Au14GaSb (space group Amm2) / DFT (r2SCAN) / calculated band-gap energy (incl. SOC) 0.00 eV
Tl4CaMn3F12 (space group Im-3m) / hybrid DFT (HSE06) / calculated band-gap energy (incl. SOC) 3.84 eV